DFT results

Boltzmann transport with scattering in proportion to the density of states (r2SCAN's bands fitted to HSE06's, with spin-orbit coupling) run on ZnGeAsP (space group I212121), temperature: 600, bands: hse06, doping: 19 finished: Seebeck coefficient with 10¹⁹ electrons per cm³ at 600 K, with scattering in proportion to the density of states = -243 μV/K, Seebeck coefficient with 10¹⁹ holes per cm³ at 600 K, with scattering in proportion to the density of states = 274 μV/K